First-principles data

At the r2SCAN meta-GGA level, PbGeO3(01-12) surface in No. 148 (remark: perhaps lowered by a distortion) shows a surface energy of 0.4 J/m2.